DFT results

r²SCAN+rVV10 with HSE06 band edges predicts that chalcopyrite CaGeN2 (100) covered by orthorhombic K2SO4 (001) has a valence band offset ΔEv (positive if lower in CaGeN2) of -2.53 eV and a conduction band offset ΔEc (positive if lower in CaGeN2) of 1.05 eV.

r²SCAN+rVV10 predicts that tetragonal CuInSe2 (101) on top of tetragonal CdGeAs2 (101), lattice match 2 has a W_sep of 0.73 J m-2, a smallest atom-to-atom distance between the two slabs of 2.57 angstrom and an interfacial dipole shift of 0.12 eV.

r²SCAN with hybrid band edges gives a film of a-Si0.9Nb0.1O2.05 on GaN (remark: a learned potential made the glass) a valence band offset ΔEv (positive if lower in Si0.9Nb0.1O2.05) of 2.292 eV.

r2SCAN predicts that Pd deposited on Cd2SeTe (110) has an interfacial energy σ of 0.05 J m-2.

HSE06 gives Zn in place of Ga or In at the interface of TiN(001) on In0.5Ga0.5As(001) (1.44×10¹⁴ per cm²) (remark: an idealized interface; the same calculation in r2SCAN failed its lab check on Si and Ge) an E(solute at interface) − E(solute in bulk In0.5Ga0.5As) of -0.46 eV.

r²SCAN+rVV10 gives hexagonal CdS (10-10) on top of NaCl-type LiI (100) a W_sep of 0.38 J m-2, a shortest nearest-neighbour distance across the interface of 2.43 angstrom and an interface dipole potential step ΔV of 0.31 eV.

r²SCAN+rVV10 predicts that marcasite-type NiSb2 (010) on top of cubic CeO2 (110) (remark: this method failed a lab check: work of separation) has a W_sep of 1.24 J m-2.

r²SCAN+rVV10 predicts that monolayer GaTe on NiAl(110) has an unrelaxed work of separation W_sep of 0.518 J m-2, an interfacial spacing of 2.729 angstrom, a contact work function of 4.880 eV and a sheet-induced vacuum level shift of -0.882 eV.

HSE06 with spin–orbit coupling predicts that In0.1875Ga0.8125N/In0.1875Al0.375Ga0.4375N on GaN(0001) has a conduction band offset ΔEc (positive if lower in In0.1875Ga0.8125N) of 0.469 eV, a computed Eg(In0.1875Ga0.8125N) of 2.385 eV and a computed Eg(In0.1875Al0.375Ga0.4375N) of 3.201 eV.

r²SCAN+rVV10 predicts that rhombohedral NiTiO3 (10-11) on top of K2NiF4-type Ba2ZrS4 (001) has a W_sep of 1.01 J m-2, a shortest nearest-neighbour distance across the interface of 2.35 angstrom and an interface dipole potential step ΔV of 1.55 eV.

dielectric-dependent PBE0 predicts that a film of a-Zn0.6Zr0.4O1.4 on 4H-SiC (remark: a learned potential made the glass) has a computed insulator bandgap Eg of 4.584 eV.

r²SCAN+rVV10 with HSE06 band edges predicts that cubic GaAs (100) covered by tetragonal AlGaAs2 (001) [zincblende (100)], lattice match 2 (remark: not checked against measurements) has a valence band offset ΔEv (positive if lower in GaAs) of -0.27 eV and a conduction band offset ΔEc (positive if lower in GaAs) of 0.17 eV. In the lab, the interface of GaAs with Ga0.5Al0.5As shows a valence band offset of 210 meV (GaAs's edge is the higher, deduced from modulation-doped p-channel heterojunction).

r²SCAN+rVV10 predicts that cubic LaPd3 (100) on top of orthorhombic SrZrO3 (010) has a shortest nearest-neighbour distance across the interface of 2.54 angstrom and an interface dipole potential step ΔV of 0.71 eV.

r²SCAN with HSE06 band edges predicts that crystalline WYN2 on amorphous Al2O3 with 7 O/nm² between them (remark: a learned potential made the glass; doubtful) has a ΦBp of 4.171 eV.

HSE06 with spin–orbit coupling gives InAs0.875Sb0.125/InAs0.5Sb0.5, pseudomorphic on InAs(001) a conduction band offset ΔEc (positive if lower in InAs0.875Sb0.125) of 0.288 eV, a valence band offset ΔEv (positive if lower in InAs0.5Sb0.5) of -0.350 eV, a computed Eg(InAs0.875Sb0.125) of 0.136 eV and a computed Eg(InAs0.5Sb0.5) of 0.074 eV.

r2SCAN predicts that Nb6C5 deposited on ZnO (000-1) has an interfacial energy σ of -1.27 J m-2.